* NOF (space group P212121, #19): rev-vdW-DF2 mass density 1.82 g cm⁻³, ΔE vs. competing phases -29 meV per atom; vs measured: NOF (solid): density = 1.719 g/cm³ (solid, below melting point)
* GaK3Te3 (space group P21/c, #14): r2SCAN meta-GGA mass density 3.45 g cm⁻³, ΔE vs. competing phases -17 meV per atom, cohesive energy Ec 2.80 eV/atom